Compound	Symmetry	Case	Theory	Remark	E_form [eV]
HfRh6Al5	C2/m	neutral hafnium antisite on the aluminum site (site 2 of 3), supercell size: 36 atoms, reference: pure elements	PET-OMat-S (machine-learned potential)	-	0.6
Zn3Al2O6	R3m	neutral zinc vacancy defect (site 1 of 3), supercell size: 44 atoms, reference: pure elements	r2SCAN	-	6.1
MoPt3Ni3	P63/m	neutral molybdenum vacancy defect, supercell size: 28 atoms, reference: pure elements	HSE06	doubtful: it includes the strain energy of another functional's geometry	2.5
VPd2Au2	I4/mmm	neutral palladium vacancy defect, supercell size: 25 atoms, reference: pure elements	PBEsol	-	2.1
Sc5Ga2N7	C2/m	neutral nitrogen vacancy defect (site 4 of 4), supercell size: 42 atoms, reference: pure elements	PBEsol	-	2.7
La8Ge5Bi	I-4	neutral germanium vacancy defect (site 1 of 2), supercell size: 28 atoms, reference: pure elements	rev-vdW-DF2	doubtful: it includes the strain energy of another functional's geometry	3.0
Zr2S3	P-31c	neutral interstitial zirconium, 40-atom simulation cell, Zr-rich chemical potentials	MACE-MPA-0 (machine-learned potential)	-	-1.2
SrMgInAl2	Imm2	neutral aluminum antisite on the magnesium site, supercell size: 25 atoms, reference: pure elements	r2SCAN	-	0.1
Fe9Pt2Ni	P4/mmm	neutral iron vacancy defect (site 1 of 4), supercell size: 48 atoms, reference: pure elements	PET-OMat-S (machine-learned potential)	-	1.5
BaSrCu2S2F2	P4mm	neutral Cu vacancy, 32-atom cell, from the pure elements	SevenNet-l3i5 (machine-learned potential)	-	-0.1
Ba4SrIn6	P-6m2	neutral indium vacancy defect (10-fold site), supercell size: 33 atoms, reference: pure elements	rMS-RPBEl	doubtful: it includes the strain energy of another functional's geometry	1.2
strontium stannate (SrSnO3)	C2221	neutral strontium vacancy defect (5-fold site), supercell size: 40 atoms, reference: pure elements	LDA	doubtful: it includes the strain energy of another functional's geometry	9.5
LaAuN	P4/nmm	neutral gold vacancy defect, supercell size: 24 atoms, reference: pure elements	PBEsol	-	0.9
Ta2Ru3Co3	P4mm	neutral cobalt vacancy defect (next to 6 Co, 2 Ru and 4 Ta), supercell size: 32 atoms, reference: pure elements	AM05	doubtful: it includes the strain energy of another functional's geometry	2.5
UGeTe	I4/mmm	neutral uranium vacancy defect, supercell size: 30 atoms, reference: pure elements	PET-OMat-S (machine-learned potential)	-	2.2
LiH3Se2O6	P1	neutral hydrogen vacancy defect (site 2 of 3), supercell size: 72 atoms, reference: pure elements	HSE06	-	2.8